InSbSTe2 in R3m was studied in PBEsol, where its average volume per atom equals 27 Å³/atom.